{"compound": "Cd2Zn3S2Te3", "space_group": "R3m", "system": "+2% biaxial strain in the (0001) plane", "method": "PBEsol", "strain-induced change in total energy [meV atom⁻¹]": 5.708, "average in-plane stress (tensile positive) [GPa]": 1.798}
{"compound": "Ge₃SeTe₂", "space_group": "P3m1, #156", "method": "r2SCAN", "remark": "doubtful: it includes the strain energy of another functional's geometry", "formation energy [eV/atom]": -0.07}
{"compound": "AsVO₄", "space_group": "I4₁/a, #88", "method": "WC", "remark": "doubtful: it includes the strain energy of another functional's geometry", "formation energy [eV/atom]": -1.68}
{"compound": "MgZn₃STe₃", "space_group": "Amm2, #38", "system": "uniaxially strained by +1% along [100]", "method": "r2SCAN", "computed E_gap [eV]": 0.98}
{"compound": "Zr₆SiSb₂", "space_group": "P6̄2m, #189", "method": "PET-OMAD-S (machine-learned potential)", "volume [Å³ per atom]": 21.1}
{"compound": "C₆HF₂N₃O₆", "space_group": "C2, #5", "method": "LDA", "remark": "doubtful", "electron effective mass m* [m_0]": 7.15}
{"compound": "Mo₂CoPt₂CuAl₂", "space_group": "P4̄m2, #115", "system": "constrained to the Ti₂CoPt₂CuAl₂ lattice", "method": "r2SCAN", "density of electronic states g(E) within roughly 0.2 eV on either side of the Fermi level [states/eV per atom]": 0.610, "spin polarization near EF [%]": 61.29, "highest spin moment of any atom [μB]": 1.799}
{"compound": "RuGe₄", "space_group": "P3₁21, #152", "method": "optB88-vdW", "remark": "doubtful: it includes the strain energy of another functional's geometry", "formation energy [eV/atom]": 0.02}
{"compound": "NiAs-type MoN", "method": "PBEsol", "density of electronic states g(E) within roughly 0.2 eV on either side of the Fermi level [states/eV per atom]": 0.459, "mean magnitude of the group velocity on the Fermi surface [10⁵ m/s]": 7.038}
{"compound": "GdCoGe₃", "space_group": "Cmmm, #65", "method": "PBEsol", "net magnetic moment μ [μB per atom]": 1.42}
{"compound": "Cs₂TlRhCl₆", "space_group": "Fm3̄m, #225", "method": "HLE17", "computed E_gap [eV]": 1.96}
{"compound": "In₆N₄PAs", "space_group": "P3m1, #156", "method": "PET-OMAD-S (machine-learned potential)", "wavenumber of the lowest-lying optical phonon at the Brillouin zone centre (negative if imaginary) [cm^-1]": 27.58}
{"compound": "Ba₄PbSeI₂", "space_group": "P2/m, #10", "method": "r2SCAN", "volume [Å³ per atom]": 44.5}
{"compound": "Ba3NbFe2S9", "space_group": "P-3m1", "method": "HSE06", "net magnetic moment μ [μB per atom]": 0.69}
{"compound": "CsRb₂ReO₄", "space_group": "I4̄, #82", "method": "PBEsol", "wavenumber of the lowest-lying optical phonon at the Brillouin zone centre (negative if imaginary) [cm^-1]": 51.01, "mean high-frequency relative permittivity": 3.325, "orientationally averaged refractive index in the long-wavelength limit": 1.823}
{"compound": "Sc₂PAs", "space_group": "P6₃/mmc, #194", "method": "SCAN", "formation energy [eV/atom]": -1.58}